Computed values

In3GaAl3N7 in R3m
functional: DFT (r2SCAN)
reciprocal of the direction-averaged inverse hole effective mass: 0.562 m_0

La2Cu2CSi2 in C2/m
functional: DFT (r2SCAN)
formation energy: -0.38 eV per atom

LaScAl2O6 in P-3m1
functional: QSGW
theoretical direct gap Eg,dir: 6.933 eV
median optical transition energy: 12.90 eV

Pt2Ge3 in P-3m1
functional: hybrid DFT (HSE06)
remark: doubtful: it includes the strain energy of another functional's geometry
formation energy: -0.27 eV per atom

LiVPO5 in Aem2
functional: DFT (r2SCAN)
maximum local spin moment: 1.025 Bohr magnetons
ΔE (vs. Pnma phase): 42.04 meV/atom

USi3 in Pm-3m
functional: MACE-MPA-0 (machine-learned potential)
bulk modulus B: 136 GPa

HfTi2Pt4Sb4 in Ama2
functional: hybrid DFT (HSE06)
theoretical direct gap Eg,dir: 1.371 eV

Ge2Sb2Se5 in P3m1
functional: r2SCAN+rVV10
DOS within ~0.4 eV of EF: 0.317 states/eV per atom
relative energy taking the P-3m1 atomic ordering with 29% unlike-species pairs as zero: 47.06 meV/atom

La3MnAlS7 in P6_3, FM state
functional: vdW-DF
maximum local spin moment: 4.255 Bohr magnetons

RhAgP2O8 in C2/m, (001) plane strained biaxially by +2%
functional: DFT (r2SCAN)
remark: doubtful
DOS within ~0.4 eV of EF: 0.437 states/eV per atom
energy relative to the unstrained structure: 4.868 meV/atom

güggenite (MgCu2O3), +0.5% axial strain in the [100] direction
functional: optPBE-vdW
energy relative to the unstrained structure: 0.143 meV/atom
axial stress under uniaxial loading (tensile positive): 1.163 GPa

KSeO4 in P-1
functional: DFT (PBEsol)
ρ: 2.877 g/cm3
average nearest-neighbor distance ⟨dNN⟩: 1.782 angstrom
unit-cell edge length a: 5.304 angstrom
lattice parameter b: 6.086 angstrom
unit-cell edge length c: 7.016 angstrom
average K-site bond length (6 nearest neighbors): 2.732 angstrom